| Compound | Symmetry | System | Functional | Computed band gap [eV] |
|---|---|---|---|---|
| O6 Th1 Ti2 | C2/c, monoclinic | +1% uniaxial strain along [010] | DFT-r2SCAN | 3.67 |